[SG4] tetragonal lithium aluminum iodide (LiAlI4) (I-4) (remark: doubtful: it relaxed to a cell whose proportions differ from the given one's by over 8%): calculated minimum vertical band gap = 3.913 eV
[r2SCAN+rVV10] In2AlNSb2 (P3m1): density of electronic states g(E) within roughly 0.2 eV on either side of the Fermi level = 0.166 states/eV per atom
[AM05] orthorhombic RbYLuF7 (Amm2): calculated minimum vertical band gap = 6.460 eV
[r2SCAN meta-GGA] SrPd2In (P63/mmc), +1% uniaxial strain along [11-20]: mean transverse strain ε_trans = -0.347 %
[DFT (PBEsol)] monoclinic Sr2ZnO2Br2 (C2/m), +1% biaxial strain in the (100) plane, other dimensions held: energy difference ΔE with respect to the unstrained lattice = 1.235 meV atom⁻¹, avg. in-plane stress (+ = tension) = 0.905 GPa
[HSE06 hybrid DFT] monoclinic Ca2VN3 (C2/c): calculated minimum vertical band gap = 1.791 eV
[PET-OMat-S (machine-learned potential)] In2AlGaSbAs3 (Cm): Voigt–Reuss–Hill shear modulus = 28.21 GPa, Young's modulus E in the Hill approximation = 71.40 GPa, ω_max(Γ) of the simulation cell = 333.0 cm-1, mixing energy relative to In2Al2SbAs3 and In2Ga2SbAs3 in the Cm structure = 8.892 meV atom⁻¹, Poisson's ratio (Hill) = 0.265, empirically estimated Vickers hardness = 4.260 GPa
[WC] YNbGe (P4/nmm) (remark: doubtful: the average over energy may be far from the value at the Fermi level itself, and can even change the other way): density of electronic states g(E) within roughly 0.2 eV on either side of the Fermi level = 1.068 states/eV per atom